Computed values

At the DFT-r2SCAN level, Li$_\text{Zn}$–Si$_\text{Ga}$ in indium gallium zinc oxide (P2/m, monoclinic) (Ga/Zn row ordering, q = 0) shows a Ga Bader charge (one atom, 2.8 Å from the defect center) of 1.94 e, an O Bader charge (one atom, 3.0 Å from the defect center) of -1.31 e, an O Bader charge (one atom, 3.1 Å from the defect center) of -1.29 e, an O Bader charge (one atom, 3.2 Å from the defect center) of -1.51 e, an O Bader charge (one atom, 3.5 Å from the defect center) of -1.32 e and a Ga Bader charge (one atom, 3.6 Å from the defect center) of 1.93 e.